Computed values

Nb2VAu(110) slab (space group No. 123), 11.4 Å film by PBEsol -> E_vac − EF 4.51 eV
Ti5VIr6(001) slab (space group No. 71), 18.2 Å film by r2SCAN -> E_vac − EF 4.58 eV
TaNbGe (space group Pnma), (001) surface, 12.7 Å film by r²SCAN+SOC -> E_vac − EF 4.27 eV
SrMnGe(100) slab (space group No. 129), 4.0 Å film by HSE06 (remark: doubtful) -> E_vac − EF 3.31 eV
HT-TiPtGe(001) slab, 15.0 Å film by PBEsol -> E_vac − EF 4.43 eV
ScPt2Si (space group Cmcm), (010) surface, 4.9 Å film by vdW-DF-cx -> E_vac − EF 3.50 eV
Zr3CuAl3Si2(10-10) slab (space group No. 189), 11.6 Å film by PBEsol -> E_vac − EF 3.59 eV
La2Ni2Au(100) slab (space group No. 65), 7.8 Å film by MGGAC -> E_vac − EF 3.23 eV
Nb2RuTe4(110) slab (space group No. 12), 3.5 Å film by r2SCAN -> E_vac − EF 4.74 eV
CuMoO4-III (space group P-1), (010) surface, 9.7 Å film by optB88-vdW (remark: not the ground state; doubtful) -> E_vac − EF 6.85 eV
Fe13Si2(001) slab (space group No. 12), 14.0 Å film by WC -> E_vac − EF 3.79 eV
iron monosilicide, film, in (110) orientation,, about 14 Å thick by HSE06 -> E_vac − EF 4.97 eV
V3Ru(001) slab (space group No. 63), 4.2 Å film by HSE06 -> E_vac − EF 4.53 eV
RhPt2Pd8(110) slab (space group No. 12), 11.2 Å film by r2SCAN -> E_vac − EF 5.00 eV
BaAuSn, film, in (100) orientation,, about 10 Å thick (on the ordered crystal's own axes), with Ge for the outermost Sn by r2SCAN -> E_vac − EF 2.59 eV
W2Cr, (101) film, about 12 Å thick ({310} on the underlying cubic axes) by r2SCAN -> E_vac − EF 3.79 eV
SrAgVTe3(001) slab (space group No. 11), 9.4 Å film by PBEsol -> E_vac − EF 4.67 eV
MgAl2B6 (space group P6/mmm), (10-10) surface, 18.2 Å film by MS-B86bl -> E_vac − EF 4.90 eV
TiTaWRu(110) slab (space group No. 99), 8.9 Å film by PBEsol -> E_vac − EF 4.67 eV
NiAg2Al4(100) slab (space group No. 107), 5.7 Å film by HSEsol (remark: doubtful: the cells may differ in a second way, such as a distortion that only some of them made, so their differences needn't come from the stated change) -> E_vac − EF 4.31 eV
nickel monosilicide(001) slab (space group No. 59), 9.4 Å film by r2SCAN -> E_vac − EF 4.61 eV; vs measured: NiSi (Pnma): work function = 4.82 eV
Pd3Ge4(11-20) slab (space group No. 166), 9.8 Å film by LDA -> E_vac − EF 4.78 eV
TaNb5W2(100) slab (space group No. 139), 11.4 Å film by r2SCAN -> E_vac − EF 4.61 eV
SrGaSb(100) slab (space group No. 62), 12.1 Å film by HSE06 -> E_vac − EF 4.00 eV